According to r²SCAN+rVV10, a film of fcc Cu(111) on rhombohedral NiTiO<sub>3</sub>(0001) has a minimum interfacial distance of 2.25 Å and an interface dipole Δ of 1.26 eV.

At the r²SCAN+rVV10 level, Fm-3m Ni(100) on I-42d MgGeP2(001) shows a minimum interfacial distance of 2.13 Å.

At the r²SCAN+rVV10 level, Fm-3m Co2MnGe(100) on Pbca PdS2(001) shows a minimum interfacial distance of 2.14 Å and an interface dipole Δ of -0.610 eV.

According to r²SCAN+rVV10, I4/mmm MoSi2(001) on Ia-3 La2O3(110) has a minimum interfacial distance of 1.64 Å and an interface dipole Δ of 2.56 eV.

At the r²SCAN+rVV10 level, a film of hexagonal NbN(10-10) on spinel ZnCr<sub>2</sub>O<sub>4</sub>(110), coincidence cell 3 shows a minimum interfacial distance of 1.87 Å and an interface dipole Δ of 0.827 eV.

At the r²SCAN+rVV10 level, Im-3m Nb(110) on I-42d SiO2(100) shows a minimum interfacial distance of 2.14 Å.

According to r²SCAN+rVV10, F-43m CuBr(100) on I-4 Cu2ZnSnS4(100) has a minimum interfacial distance of 2.18 Å.

According to r²SCAN+rVV10, Im-3m Ta(100) on I23 Bi12SiO20(100), fit 3 has a minimum interfacial distance of 1.91 Å and an interface dipole Δ of -0.265 eV.

At the r²SCAN+rVV10 level, a film of rhombohedral Ni<sub>3</sub>S<sub>2</sub>(01-12) on trirutile Bi<sub>2</sub>MgO<sub>6</sub>(110) shows a minimum interfacial distance of 1.81 Å and an interface dipole Δ of -1.96 eV.

According to r²SCAN+rVV10, C2/m Nb2Se(100) on Fmmm Rb2P3(001) has a minimum interfacial distance of 3.17 Å and an interface dipole Δ of 2.56 eV.

According to r²SCAN+rVV10, a film of fcc Au(110) on hexagonal LiO(10-10) has a minimum interfacial distance of 2.59 Å and an interface dipole Δ of 1.63 eV.

According to r²SCAN+rVV10, Fd-3m Ge(111) on Fm-3m SrF2(111) has a minimum interfacial distance of 3.38 Å.

At the r²SCAN+rVV10 level, a film of rhombohedral Bi(0001) on tetragonal BiOF(001) shows a minimum interfacial distance of 3.29 Å and an interface dipole Δ of -0.214 eV.

At the r²SCAN+rVV10 level, a film of hexagonal Hf(0001) on tetragonal ZrO<sub>2</sub>(101) shows a minimum interfacial distance of 2.09 Å and an interface dipole Δ of 1.07 eV.

At the r²SCAN+rVV10 level, Im-3m Cr(111) on R-3m YOF(0001) shows a minimum interfacial distance of 2.18 Å and an interface dipole Δ of 0.774 eV.

According to r²SCAN+rVV10, a film of cubic C(111) on orthorhombic InS(010), coincidence cell 2 has a minimum interfacial distance of 1.85 Å.

At the r²SCAN+rVV10 level, Pm-3m Ti3AlN(100) on P-3m1 SrZn2As2(10-11) shows a minimum interfacial distance of 2.46 Å and an interface dipole Δ of 0.917 eV.

At the r²SCAN+rVV10 level, a film of orthorhombic Ru<sub>2</sub>Si(001) on rhombohedral YOF(0001) shows a minimum interfacial distance of 2.45 Å and an interface dipole Δ of 0.664 eV.

At the r²SCAN+rVV10 level, a film of tetragonal PaAs<sub>2</sub>(001) on zinc-blende ZnTe(100) shows a minimum interfacial distance of 2.52 Å and an interface dipole Δ of -0.318 eV.

According to r²SCAN+rVV10, a film of orthorhombic Sr<sub>2</sub>Si(100) on cubic Si(100) has a minimum interfacial distance of 2.37 Å and an interface dipole Δ of -2.51 eV.

According to r²SCAN+rVV10, P4/mmm Ba2Nb5O9(001) on F-43m BeTe(110) has a minimum interfacial distance of 3.56 Å and an interface dipole Δ of -1.21 eV.

At the r²SCAN+rVV10 level, a film of trigonal TiSe<sub>2</sub>(0001) on cubic CdS(100), coincidence cell 2 shows a minimum interfacial distance of 2.90 Å and an interface dipole Δ of -0.268 eV.

According to r²SCAN+rVV10, a film of monoclinic Nb<sub>6</sub>C<sub>5</sub>(021) on tetragonal MgF<sub>2</sub>(101) has a minimum interfacial distance of 2.12 Å and an interface dipole Δ of 0.166 eV.

At the r²SCAN+rVV10 level, a film of pyrite-type PtAs<sub>2</sub>(100) on orthorhombic Sr<sub>2</sub>In<sub>2</sub>O<sub>5</sub>(100) shows a minimum interfacial distance of 1.75 Å.

According to r²SCAN+rVV10, a film of hexagonal Mg(0001) on thortveitite-type In<sub>2</sub>Si<sub>2</sub>O<sub>7</sub>(110) has a minimum interfacial distance of 1.99 Å and an interface dipole Δ of -0.358 eV.

At the r²SCAN+rVV10 level, a film of fcc Au(111) on monoclinic Nb<sub>2</sub>O<sub>5</sub>(100) shows a minimum interfacial distance of 2.57 Å and an interface dipole Δ of 0.424 eV.

At the r²SCAN+rVV10 level, a film of hexagonal ZrNi<sub>3</sub>(10-10) on hexagonal GaN(10-10) shows a minimum interfacial distance of 2.09 Å and an interface dipole Δ of -1.17 eV.

At the r²SCAN+rVV10 level, cubic C(110) with an orthorhombic Ag2BaSnSe4(001) overlayer shows a minimum interfacial distance of 2.02 Å.

According to r²SCAN+rVV10, a film of cubic NiAl(110) on cubic MnO(100) has a minimum interfacial distance of 1.88 Å and an interface dipole Δ of 1.47 eV.

According to r²SCAN+rVV10, P63/mmc YCuO2(11-22) on Imma Zn2SnO4(001) [spinel (100)] has a minimum interfacial distance of 2.10 Å.

According to r²SCAN+rVV10, a film of cubic SrTiO<sub>3</sub>(100) on cubic Si(100) has a minimum interfacial distance of 1.73 Å and an interface dipole Δ of -3.86 eV.

At the r²SCAN+rVV10 level, a film of fcc Au(110) on cubic RbAu(110) shows a minimum interfacial distance of 2.73 Å and an interface dipole Δ of 2.48 eV.